DFT results

GaB₄N₃As₂ in R3m, rhombohedral; PET-MAD-S 1.6 (machine-learned potential) (remark: without LO-TO splitting); ω_max(Γ) 1128 1/cm
ordered Ge₀.₃₇₅Si₀.₆₂₅ in Amm2, orthorhombic, -2% biaxial strain parallel to (100); GFN1-xTB (tight binding); volume 22.3 Å³/atom
ordered Sn₀.₅GeSi₁.₅N₄ in Pm, monoclinic, +1.2% biaxial strain parallel to (001); GLLB-SC (remark: doubtful); hole eff. mass (directional harmonic avg.) 1.733 m_0
NaScHf2O6 in Pmm2, on the lattice of NaLuHf2O6; PBEsol; effective mass of electrons 0.79 m_0
aluminium tantalate (AlTaO₄) in I4₁md, tetragonal; PBE; calculated E_g (direct) 2.620 eV
Hf₅P₅O₂ in C2/m, monoclinic; WC; density of states within about 0.4 eV of the Fermi energy 0.208 states/eV per atom
Ti₃PtSi₄ in Pm, monoclinic, +1.6% biaxial (001) strain at constant perpendicular cell length; PBEsol; mean nearest-neighbour distance 2.499 Å; min. Si–1NN distance 2.465 Å; longest Si–neighbour distance in the first coordination sphere 2.793 Å
phosphorus (P) in Cmce, orthorhombic; PBE+D4; lowest q = 0 optical phonon frequency ν_opt (minus sign if imaginary) 89.67 1/cm